1. amorphous InGaZnO4 (cooled at 270 K/ps), O atom (neighbours Ga at 1.89 Å (which has 4 O), Zn at 1.95 Å (3 O), Zn at 2.08 Å (4 O), In at 2.20 Å (6 O); 2.5 Å from the defect) at interstitial H (charge 0; as H on metal; nearest metals Zn at 1.7 Å, Zn at 1.9 Å, In at 2.7 Å, Ga at 2.9 Å and Ga at 3.1 Å): LAK on r2SCAN geometries (remark: a learned potential made the glass; the structure isn't a minimum in HSE06; this form is never the stable one in HSE06) integrated s spin density within the atom's PAW sphere 0.001 electrons, l = 1 projected spin population in the atom's PAW augmentation sphere 0.048 electrons